compound & system & method & remark & result \\
\hline
Si DB (back bonds: 2 Si, 1 O) + Cl near the HfSiO$_4$/Si(001) interface & d = 0.7 Å into Si, interface 1: upper Si(001)/HfSiO$_4$ & HSE06 & one site in one model; the site was built around H, so may be tight; a lower structure may be missing; not checked against measurements & ΔE$_{rxn}$ for passivation (ref. molecular Cl$_2$, E$_F$ at Si midgap, neg. = exothermic) -2.56 eV; energy of passivation by HCl with elimination of 1/2 H$_2$ (E$_F$ midway between the Si VBM and CBM, negative if exothermic) -1.59 eV \\
oxygen vacancy with an added chlorine atom near the interface of Al$_2$O$_3$ deposited on Al$_{0.25}$Ga$_{0.75}$N(0001) & 0.8 Å deep in a-Al$_2$O$_3$ on Ga-face Al$_{0.25}$Ga$_{0.75}$N (0001), interface 1 & HISS & one site in one model; a nearby site is lower; a lower state of another sort isn't counted; a lower structure may be missing; not checked against measurements & ΔE(passivation) with Cl$_2$ molecules as the source or sink of atoms, for ε$_F$ at midgap in Al$_{0.25}$Ga$_{0.75}$N (negative values exothermic) -1.19 eV; reaction energy for defect + HCl → passivated defect + 1/2 H$_2$ (negative if exothermic), Fermi level at midgap of Al$_{0.25}$Ga$_{0.75}$N -0.17 eV \\